Task: estimate the r2SCAN meta-GGA result for a neutral Co-on-Li antisite in LiCoPO4 [C2/c] (42-atom cell).
Answer: average outward breathing displacement of the defect's nearest neighbours 0.026 angstrom and maximum change in position of a host atom 0.072 angstrom

Q: What does r2SCAN meta-GGA give for a neutral missing Nb atom (site 2 of 3) in Nb10Si7 [P-31m] (34-atom cell)?
A: The average outward breathing displacement of the defect's nearest neighbours is -0.099 angstrom and the maximum change in position of a host atom is 0.129 angstrom.

Q: What does r2SCAN meta-GGA give for a neutral Cu vacancy in Ti2Rh9Cu [P4/mmm] (48-atom cell)?
A: The average outward breathing displacement of the defect's nearest neighbours is -0.027 angstrom and the maximum change in position of a host atom is 0.038 angstrom.

Q: What does r2SCAN meta-GGA give for a neutral missing Rb atom (next to 8 Rb and 6 Sb) in AgRb5Sb2 [R-3m] (32-atom cell)?
A: The average outward breathing displacement of the defect's nearest neighbours is -0.083 angstrom and the maximum change in position of a host atom is 0.322 angstrom.

Task: estimate the HSE06 hybrid DFT result for a neutral P-on-Al antisite defect (next to 3 As and 1 P) in Al6PAs5 [C222] (48-atom cell).
Answer: average outward breathing displacement of the defect's nearest neighbours 0.055 angstrom and maximum change in position of a host atom 0.142 angstrom

Q: What does r2SCAN meta-GGA give for a neutral In-on-Se antisite defect (3-fold site) in InYSe2 [R3m] (28-atom cell)?
A: The average outward breathing displacement of the defect's nearest neighbours is 0.199 angstrom and the maximum change in position of a host atom is 0.718 angstrom.

Task: estimate the r2SCAN meta-GGA result for a neutral Hg-on-Cd antisite defect (next to 2 S and 2 Te) in ordered Cd0.5Hg0.5S0.5Te0.5 [Pm] (24-atom cell).
Answer: average outward breathing displacement of the defect's nearest neighbours 0.021 angstrom and maximum change in position of a host atom 0.055 angstrom

Q: What does HSE06 hybrid DFT give for a neutral missing O atom (site 1 of 6) in NbMnLaBaO6 [P1] (30-atom cell) (remark: not the ground state)?
A: The average outward breathing displacement of the defect's nearest neighbours is -0.010 angstrom and the maximum change in position of a host atom is 0.494 angstrom.